Calculations on a surface Hf atom (bonded to 4 O and 2 F, and to F of the adsorbate; 1.0 Å below the adsorbate-free surface's top heavy atom) beside reacted MoF6 (split into F5Mo (on Hf and O) and F (on Hf)) on fluorinated monoclinic HfO2(001), with 7.6 bridging F per nm² (coverage 0.95 per nm²) with r²SCAN+rVV10 (remark: one of several forms of this termination; the surface is metastable, as it has a lower form; other products may be lower) yield a d_min(Hf–O) of 1.93 Å, a largest bonded Hf–O distance of 2.26 Å, a d_min(Hf–F) of 2.08 Å, a largest bonded Hf–F distance of 2.17 Å and a r(Hf_surf–F_ads) of 2.18 Å.